DFT results

At the B2GP-PLYP-D3(BJ)//ωB97X-D3(BJ) level, the Ti⁻ + I channel of DEA to gaseous TiI (remark: not checked against measurements; includes a large, rough spin-orbit shift) shows an Eth (thermochemical, 0 K) of 3.04 eV.
At the ωB97M-V//ωB97X-D3(BJ) level, the reaction AsO₂(OH)(g) + e⁻ → AsO₂⁺(g) + OH⁻(g) + e⁻ (remark: not checked against measurements) shows an Eth (thermochemical, 0 K) of 11.92 eV.
According to PBE0-D3(BJ)//ωB97X-D3(BJ), the gas-phase dissociative ionization e⁻ + Sn(OtBu) → Sn + OtBu⁺ (rearranged) + 2 e⁻ (remark: not checked against measurements; an atom's spin-orbit lowering may be too small) has an Eth (thermochemical, 0 K) of 9.03 eV.
According to CCSD(T)//ωB97X-D3(BJ), the gas-phase ion-pair formation e⁻ + BMe2(OH2) → BMe2⁻ + H2O⁺ + e⁻ (remark: not checked against measurements) has an Eth (thermochemical, 0 K) of 12.57 eV.
According to CCSD(T)//ωB97X-D3(BJ), the gas-phase dissociative ionization e⁻ + CoOF2 → CoF2 + O⁺ + 2 e⁻ (remark: not checked against measurements; a large triples correction) has an Eth (thermochemical, 0 K) of 15.54 eV.
According to ωB97M-V//ωB97X-D3(BJ), the electron-attachment-induced cleavage of vapor-phase InCl(PH₃) into neutral In(PH₃) and the atomic chlorine anion (remark: not checked against measurements) has an Eth (thermochemical, 0 K) of 0.96 eV.
At the B2GP-PLYP-D3(BJ)//ωB97X-D3(BJ) level, the gas-phase electron-impact dissociative ionization TiCl₃(NH₃) + e⁻ → NH₃⁺ + TiCl₃ + 2e⁻ (remark: not checked against measurements) shows an Eth (thermochemical, 0 K) of 11.33 eV.
According to r2SCAN-D4//ωB97X-D3(BJ), Cl-atom loss on electron ionization of gaseous AlClI (products: AlI⁺ + Cl + 2 e⁻) (remark: not checked against measurements) has an Eth (thermochemical, 0 K) of 11.91 eV.
According to B2GP-PLYP-D3(BJ)//ωB97X-D3(BJ), the gas-phase dissociative ionization e⁻ + SbH2(NMe2) → SbH(NMe2) + H⁺ + 2 e⁻ (remark: not checked against measurements) has an Eth (thermochemical, 0 K) of 16.13 eV.
According to r2SCAN-D4//ωB97X-D3(BJ), the gas-phase dissociative electron attachment e⁻ + nOctSH → CH3CH2CH2CH2CH2CH2CH2CH2S + H⁻ (parent molecule: 1-octanethiol) (remark: not checked against measurements) has an Eth (thermochemical, 0 K) of 2.86 eV.
According to r2SCAN-D4//ωB97X-D3(BJ), the SiH₃O⁺ (isomerized) + Ga + 2e⁻ channel in electron-impact ionization of gas-phase Ga(OSiH₃) (remark: not checked against measurements) has an Eth (thermochemical, 0 K) of 11.29 eV.
At the r2SCAN-D4//ωB97X-D3(BJ) level, the gas-phase dissociative electron attachment e⁻ + GeH2(OMe)2 → GeH2(OMe)⁻ + OCH3 (remark: not checked against measurements) shows an Eth (thermochemical, 0 K) of 1.84 eV.
According to ωB97M-V//ωB97X-D3(BJ), the gas-phase DI process e⁻ + SeBr(NH₂) → 2e⁻ + SeBr⁺ + NH₂ (remark: not checked against measurements) has an Eth (thermochemical, 0 K) of 11.64 eV.
According to ωB97M-V//ωB97X-D3(BJ), H-atom loss on electron ionization of gaseous YH₃ (products: YH₂⁺ + H + 2 e⁻) (remark: not checked against measurements) has an Eth (thermochemical, 0 K) of 9.26 eV.
According to PBE0-D3(BJ)//ωB97X-D3(BJ), the gas-phase dissociative ionization e⁻ + (SiH2O)3 → H5O3Si3 (SMILES O1[SiH]O[SiH2]O[SiH2]1) + H⁺ + 2 e⁻ (parent molecule: cyclotrisiloxane) (remark: not checked against measurements) has an Eth (thermochemical, 0 K) of 17.45 eV.
At the CCSD(T)//ωB97X-D3(BJ) level, the gas-phase dissociative electron attachment e⁻ + PhOMe → C7H7O⁻ (SMILES [CH2]Oc1ccccc1) + H (parent molecule: anisole) (remark: not checked against measurements) shows an Eth (thermochemical, 0 K) of 3.58 eV.
According to ωB97M-V//ωB97X-D3(BJ), Cl-atom loss on electron ionization of gaseous GeCl₂ (products: GeCl⁺ + Cl + 2 e⁻) (remark: not checked against measurements) has an Eth (thermochemical, 0 K) of 11.38 eV.
According to r2SCAN-D4//ωB97X-D3(BJ), the gas-phase dissociative ionization e⁻ + Co(OMe)2 → Co(OMe) + OCH3⁺ (rearranged) + 2 e⁻ (remark: not checked against measurements; a ground state's spin is unsure) has an Eth (thermochemical, 0 K) of 11.29 eV.
At the PBE0-D3(BJ)//ωB97X-D3(BJ) level, the gas-phase dissociative electron attachment e⁻ + ZnCpEt → ZnEt⁻ + Cp (remark: not checked against measurements) shows an Eth (thermochemical, 0 K) of 2.23 eV.
According to CCSD(T)//ωB97X-D3(BJ), the gas-phase ion-pair formation e⁻ + GaHEt → GaH⁻ + C2H5⁺ + e⁻ (remark: not checked against measurements) has an Eth (thermochemical, 0 K) of 9.22 eV.
According to B2GP-PLYP-D3(BJ)//ωB97X-D3(BJ), the SiF₃⁻ + GeH₃⁺ ion-pair channel of gas-phase Si(GeH₃)F₃ under electron impact (remark: not checked against measurements) has an Eth (thermochemical, 0 K) of 8.99 eV.
According to PBE0-D3(BJ)//ωB97X-D3(BJ), the gas-phase dissociative electron attachment e⁻ + TaCl4(dmp) → TaCl4 + dmp⁻ (dmp: 3-dimethylaminopropyl) (remark: not checked against measurements) has an Eth (thermochemical, 0 K) of 3.23 eV.
According to r2SCAN-D4//ωB97X-D3(BJ), the gas-phase dissociative electron attachment e⁻ + GeHEt2 → GeHEt + C2H5⁻ (remark: not checked against measurements) has an Eth (thermochemical, 0 K) of 2.39 eV.
According to ωB97M-V//ωB97X-D3(BJ), the gas-phase dissociative electron attachment e⁻ + MgCl(SMe) → MgCl + SMe⁻ (remark: not checked against measurements) has an Eth (thermochemical, 0 K) of 1.42 eV.